DFT results

[LDA] Ta3NbMo4 in P4/mmm, tetragonal: density of states within about 0.4 eV of the Fermi level = 0.696 states/eV per atom
[WC] Ti2NiAl3, thin (10-10)-oriented layer, ~9 Å thick, indexed on the ordered crystal's axes: net moment = 0.2 μB/atom
[SevenNet-0 (machine-learned potential)] FeCo3Ni12 in Amm2, orthorhombic: energy of formation = 0.0 eV/atom
[r2SCAN+SOC] Sr2Cu4AsSb3 in P-4m2, tetragonal, neutral missing strontium atom (v_{Sr}), vs. pure elements, 30 atoms/cell (remark: doubtful: it includes the strain energy of another functional's geometry): defect formation energy = 3.6 eV
[optB88-vdW] cubic magnesium germanide, iridium incorporated on the magnesium sublattice (Ir_{Mg}), substituted fraction x = 1/32 (remark: doubtful: the moment doesn't fit the electron count, so bands are partly filled on this k-mesh): net spin moment of the cell = 1.468 μB, largest spin moment on one atom = 0.460 μB
[r2SCAN] TiAu4 in I4/m, tetragonal: bulk modulus = 163 GPa
[PBEsol] HfGeSe in P4/nmm, tetragonal, (100) facet, 3.7 Å thick film (remark: doubtful): work function = 4.5 eV
[LDA] NiPtAl2O8 in Pmmm, orthorhombic (remark: doubtful: it includes the strain energy of another functional's geometry): energy of formation = -1.8 eV/atom
[PBEsol] InGa5Sb3BiAs2 in Pm, monoclinic: calculated band gap = 0.0 eV
[PBEsol] Pt7Ni4 in P-1, (100) surface, 4.5 Å film: surface energy = 2.4 J/m2
[PET-OMat-S (machine-learned potential)] HfTiMo2N4 in C2/m: volume = 11 Å³/atom
[HLE17] Pt2Au, thin (0001)-oriented layer, thickness ≈ 14 Å, indexed as {111} in the underlying cubic cell, Pd substituted for the outermost Pt: calculated band gap = 0.0 eV
[HSE06] Zr2Co2Au in P4/mbm, tetragonal, (100) facet, 10.4 Å thick film (remark: doubtful: it includes the strain energy of another functional's geometry): surface energy = 2.0 J/m2
[EV93] CaCu4Si3 in P4/mmm, tetragonal: density of states within about 0.4 eV of the Fermi level = 0.368 states/eV per atom
[HSE06] ZrNi5Si in P4/mmm, Pt substituting for Ni (12-fold site), 1 in 20: density of states within about 0.4 eV of the Fermi level = 0.241 states/eV per atom
[r2SCAN+D3(BJ)-ATM] ScCuOS in P4/nmm, tetragonal, (100) facet, 3.6 Å thick film: calculated smallest direct gap = 1.427 eV
[r2SCAN] InSbTe2, two-dimensional crystal (remark: doubtful): density of states within about 0.4 eV of the Fermi level = 0.288 states/eV per atom
[HSE06] barium orthovanadate in R-3m, rhombohedral, chromium incorporated on the vanadium sublattice (Cr_{V}), substituted fraction x = 1/4: net spin moment of the cell = 1 μB, largest spin moment on one atom = 1.055 μB
[r2SCAN] Fe2PtNi5 in R3m: energy of formation = 0.0 eV/atom
[HSEsol] PbCdOCl2 in P21/c, (010) surface, 12.1 Å film: ionization energy = 7.9 eV
[r2SCAN] Sr5Tl3 in Fmmm, orthorhombic, neutral missing thallium atom (v_{Tl}) (10-fold site), 32-atom supercell: density of states within about 0.4 eV of the Fermi level = 1.032 states/eV per atom
[r2SCAN] CaPtPdGa2 in I-4m2, tetragonal, aluminum incorporated on the gallium sublattice (Al_{Ga}), substituted fraction x = 1/10: lattice constant a = 4.226 Å, lattice constant c = 10.47 Å, mean distance from the doped site to its 5 nearest neighbours = 2.485 Å, change in volume per atom = 0.280 %
[HSE06] NbWPd2Si2 in P21/m, monoclinic, (010) facet, 5.5 Å thick film (remark: doubtful: it includes the strain energy of another functional's geometry): surface energy = 2.4 J/m2
[PBEsol] Hf3TaAl2C2 in P3m1, trigonal, yttrium incorporated on the hafnium sublattice (Y_{Hf}) (site 2 of 3), substituted fraction x = 1/12: density of states within about 0.4 eV of the Fermi level = 0.370 states/eV per atom